| Formula | Symmetry | System | Theory | Remark | Result |
|---|---|---|---|---|---|
| a-In-Zn-O (cation ratio In:Zn = 1:5) | - | O atom (bonded to 1 In and 3 Zn; 3.09 Å from the defect) at interstitial H (charge -1; as a hydroxyl; nearest metals Zn at 2.5 Å, Zn at 2.5 Å, Zn at 2.5 Å, Zn at 2.6 Å and Zn at 3.1 Å) | r²SCAN | such values missed their lab check; a learned potential made the glass; it may ionize in a larger cell; metals trap two of the electrons, and in HSE06 such forms are almost never as stable as charge +1 | ¹⁷O quadrupole coupling constant (C_Q) 5.17 MHz; η (EFG) 0.24 |
| wurtzite AlN | P63mc | interstitial N next to interstitial N, charge +1, spin 1/2, about C1 symmetry, nucleus: Al with 4 N at 1.87 to 1.88 Å, 2.66 Å from the atom with the most spin | DD-PBE0 on HSE06 geometries | - | ²⁷Al nuclear quadrupole coupling constant (NQCC) 5.07 MHz; Voronoi spin population of the atom 0.006 electrons |
| (0001)-oriented wurtzite-phase ZnO, surface-hydroxylated to 5.6 bridging OH groups/nm² | - | surface Zn atom (bonded to 3 O, and to N of the adsorbate; 1.3 Å below the adsorbate-free surface's top heavy atom) beside intact adsorbed trisilylamine, coverage 0.92 per nm² | r2SCAN+rVV10 | the slab has an unscreened polarization field; at best metastable, as a reacted form is lower; a bond of the surface opens | minimum bond distance r_min(Zn–O) 1.95 Å; longest Zn–O bond 1.98 Å; Zn–N bond length to the adsorbate 2.14 Å |
| Al(CH3)2Cl(a) → Al(CH3)2(a) + Cl(a) on Al-terminated Al3Ti(110) predosed to a coverage of 6.4 I atoms/nm² | - | 1.4 nm² cell | optB88-vdW//rev-vdW-DF2 | the same calculation in rev-vdW-DF2 missed its lab check on clean surfaces' barriers; the surface itself rearranges; the layer rearranges into a lower form than its reference; an adsorbed state may be short-lived; the layer has a lower arrangement that the search missed; the saddle has no imaginary mode on a rigid slab; counts from the reactant's rearranged layer; the top may be too high, as its layer is in a higher form than the reactant's | reaction barrier measured from the adsorbed reactant 0.73 eV |
| a-In–Ga–Zn–O with cation ratio In:Ga:Zn = 1:4:1 | - | O atom (bonded to 3 Ga; 2.72 Å from the defect) at an O vacancy holding two H (charge +2; as one H on metal and a hydroxyl; the missing O was bonded to 2 Ga and 1 Zn; nearest metals Ga at 1.9 Å, Ga at 2.2 Å, Zn at 2.6 Å, Ga at 3.0 Å and Ga at 3.6 Å) | r²SCAN | such values missed their lab check; a learned potential made the glass | ¹⁷O quadrupole coupling constant (C_Q) 5.94 MHz; η (EFG) 0.23 |
| CH2 adsorbed on the Ir (100) facet | - | - | optB88-vdW//rev-vdW-DF2 | the same calculation in rev-vdW-DF2 missed its lab check | ΔE_form (ref. CH4(g) and H2(g)) 0.35 eV |
| α-Al2O3 | R-3c | Si on Al's site next to Zn on Al's site, charge -1, spin 1/2, about C1 symmetry, nucleus: O with 3 Al at 1.80 to 1.91 Å, 2.3 Å from the atom with the most spin | HSE | this charge is never the stable one | principal component of A(¹⁷O) with the smallest absolute value -85.2 MHz; ¹⁷O principal hyperfine coupling constant (middle by magnitude) -85.3 MHz; principal component of A(¹⁷O) with the largest absolute value -121 MHz; core-polarization contribution to the ¹⁷O isotropic hyperfine coupling constant 8.19 MHz |
| perovskite SrHfO3 with 1 La for Sr and 1 K for Sr in 8 formula units | - | lowest arrangement found, stress-free, space group Pm | r2SCAN+rVV10 | not checked against measurements | average length of the bonds to strontium 2.693 Å; minimum bond length around Sr 2.509 Å; effective coordination number (ECoN) of Sr 8.3; maximum atomic displacement of Sr relative to its ideal position 0.19 Å; average length of the bonds to lanthanum 2.589 Å; minimum bond length around La 2.443 Å |
| baddeleyite (zirconia) | - | Si–Ca complex (Si_Zr–Ca_Zr), charge -1, spin 1/2, about C1 symmetry, nucleus: Zr with 7 O at 2.07 to 2.26 Å, 2.26 Å from the atom with the most spin | PBEsol on HSE06 geometries | this charge is never the stable one | quadrupole interaction constant eQV_zz/h for zirconium-91 -35.5 MHz; Voronoi spin population of the atom -0.012 electrons |
| V_N–2H complex near the Si3N4/Si(001) interface | - | 2.1 Å into the amorphous Si3N4 from interface 1 | HSE | one site in one model; the passivant doesn't stay bonded at the defect | total spin magnetisation in charge state +2 1 Bohr magnetons; largest Hirshfeld atomic magnetic moment, on Si, in charge state +2 0.48 Bohr magnetons |
| [Ge(C2H4O2)(OH)4]²⁻(aq) | - | octahedral, singlet, ligand bound by 2 alcohol O; ligand, in any protonation state: ethylene glycol | ωB97M-V/SMD//B3LYP-D4 with no outer waters | - | net atomic charge of germanium from intrinsic atomic orbitals 1.61 e; intrinsic atomic orbital charge on the ethylene glycol ligand -1.21 e; average OH ligand charge (IAO) -0.60 e; most positive IAO partial charge among the hydrogen atoms 0.372 e |
| α-cristobalite SiO2(101) with 4.9 single silanols per nm² | - | band of the bend of OH bonded to Si (mixed with the Si-O stretch of OH bonded to Si; motion of the slab's own bonds; the lower in wavenumber of 2 such; 2 modes per cell) at the reacting site after the step O-SiMe3* + AlCl3 → O-AlCl2* + SiMe3Cl (earlier: SiMe3(NMe2) binds at O-H and loses NMe2 as HNMe2), 1.6 nm² cell | r2SCAN+rVV10 | not checked against measurements; the product may have lower forms | absolute IR intensity A per cell (E-field perpendicular to the surface) 44 km/mol |